Computed values

Task: estimate the r2SCAN meta-GGA result for YZn2AlSi in Imm2.
Answer: electrical resistivity at 300 K 35.0 μΩ-cm

Task: estimate the r2SCAN meta-GGA result for Cs$_{3}$Cu$_{3}$As$_{2}$ in R-3m, #166.
Answer: mean electronic dielectric constant ε$_{∞}$ 6.302 and orientationally averaged refractive index in the long-wavelength limit 2.510

Task: estimate the evGW0@r²SCAN result for Al$_{4}$GaP$_{4}$As in Imm2, #44.
Answer: calculated minimum direct band gap 2.495 eV

Q: What does vdW-DF3-opt2 give for orthorhombic perovskite KNbO$_{3}$?
A: The calculated band-gap energy is 1.96 eV.

Task: estimate the PET-OMAD-S+D3(BJ) (machine-learned potential) result for Sn$_{3}$S$_{5}$Se in P31m, #157.
Answer: volume 21.5 Å3/atom

Task: estimate the HISS result for Ge$_{2}$O in P-3m1, #164.
Answer: D(E) averaged from about 0.2 eV below to about 0.2 eV above E$_{F}$ 0.259 states/eV per atom and average electron speed at the Fermi level 12.18 10⁵ m/s

Q: What does MACE-MPA-0 (machine-learned potential) give for MnNi$_{5}$ in Cmmm, #65 (+2.25% shear strain between [100] and [010]) (remark: without LO-TO splitting)?
A: The ω$_{max}$(Γ) is 251 cm-1.

Q: What does r²SCAN+D3(BJ) give for Hf4N4At3Br in Fmm2?
A: The lowest Γ-point phonon frequency excluding acoustic modes (imaginary reported as negative) is 34.18 cm-1.

Task: estimate the DFT (PBEsol) result for Sc$_{3}$C$_{2}$ in R-3m, #166.
Answer: D(E) averaged from about 0.2 eV below to about 0.2 eV above E$_{F}$ 0.352 states/eV per atom, unscreened plasma energy averaged over polarisation directions 1.911 eV, intraband plasma energy for polarisation parallel to the basal plane 2.332 eV, ħω_p,c 0.283 eV, ρ × λ (directional average) 37.36 10⁻¹⁶ Ω m² and basal-plane ρλ 25.13 10⁻¹⁶ Ω m²

Task: estimate the HSE06 hybrid DFT result for BaLaTi$_{2}$O$_{6}$ in P4/mmm, #123.
Answer: calculated band-gap energy 0.00 eV

Q: What does r2SCAN meta-GGA give for B$_{4}$P$_{3}$Sb in Amm2, #38 (+1.5% uniaxial strain along [100])?
A: The longest B–X distance (X = first-shell neighbor) is 2.190 Å and the average lateral strain is -0.182 %.

Task: estimate the SevenNet-0 (machine-learned potential) result for CsKRb$_{2}$Br$_{4}$F$_{4}$ in Amm2, #38.
Answer: maximum zone-centre vibrational frequency of the computational cell 299.5 cm-1 and CsRbBr$_{2}$F$_{2}$–KRbBr$_{2}$F$_{2}$ mixing energy (I4mm endmembers as reference) 5.714 meV/atom

Task: estimate the optPBE-vdW result for Ta$_{3}$NbRh$_{4}$In$_{2}$ in Amm2, #38.
Answer: volume 17.4 Å3/atom

Task: estimate the MACE-MPA-0 (machine-learned potential) result for Cd$_{3}$SnSe$_{4}$ in I-42m, #121 (+2% uniaxial strain along [100], other dimensions held).
Answer: strain energy 1.700 meV/atom and uniaxial stress (+ tensile, − compressive) 0.841 GPa

Task: estimate the r2SCAN meta-GGA result for Ba2Al6BiSb in Amm2.
Answer: lowest Γ-point phonon frequency excluding acoustic modes (imaginary reported as negative) 34.81 cm-1

Task: estimate the r2SCAN meta-GGA result for Mg$_{4}$ZnCdS$_{6}$ in C2/m, #12 (at 20 GPa).
Answer: lowest Γ-point phonon frequency excluding acoustic modes (imaginary reported as negative) 93.02 cm-1, mean electronic dielectric constant ε$_{∞}$ 5.878 and orientationally averaged refractive index in the long-wavelength limit 2.424